{"formula": "wurtzite AlN", "case": "Mo dopant on an Al site (Mo_Al), charge +1, spin 1, about C3v symmetry, nucleus: Mo with 4 N at 1.96 to 2.06 Å, part of the defect and with the most spin", "xc": "DFT-HSE06", "remark": "transition-metal guests' couplings missed their lab check; the orbital term is left out, and may be large", "principal value of A(⁹⁵Mo) smallest in magnitude [MHz]": 55.9, "⁹⁵Mo HFC tensor principal component (intermediate in magnitude) [MHz]": 82.7, "⁹⁵Mo principal hyperfine coupling constant of largest magnitude [MHz]": 82.7, "core spin-polarisation contribution to A_iso(⁹⁵Mo) [MHz]": 16.3}
{"formula": "bixbyite In2O3", "case": "complex of a Mo dopant on an In site and a missing In atom (Mo_In–V_In), charge +1, spin 1/2, on the In site with 6 O at a mean 2.18 Å and the In site with 6 O at a mean 2.19 Å, about C1 symmetry, nucleus: Mo with 6 O at 1.75 to 2.20 Å, part of the defect, 5.45 Å from the atom with the most spin", "xc": "DFT-HSE06", "remark": "transition-metal guests' couplings missed their lab check; this charge is never the stable one", "principal value of A(⁹⁵Mo) smallest in magnitude [MHz]": 0.04, "⁹⁵Mo HFC tensor principal component (intermediate in magnitude) [MHz]": -0.04, "⁹⁵Mo principal hyperfine coupling constant of largest magnitude [MHz]": 0.04, "core spin-polarisation contribution to A_iso(⁹⁵Mo) [MHz]": 0.00}